Simulation summary

rev-vdW-DF2 predicts that the band of the O-H stretch of weakly hydrogen-bonded OH bonded to Si (the higher in wavenumber of 2 such; 2 modes per cell) at the reacting site after the step O-Ru(C5H5)* + HCOOH → O-Ru(O2CH)* + CpH (earlier: RuCp2 binds at O-H and loses Cp as CpH) on α-cristobalite SiO2(101) slab bearing 4.9 single silanols (≡Si-OH) per square nanometer of surface (1.6 nm² cell) (remark: such values missed their lab check in r2SCAN+rVV10; the product may have lower forms) has a harmonic wavenumber (intensity-weighted mean) of 3610 cm-1.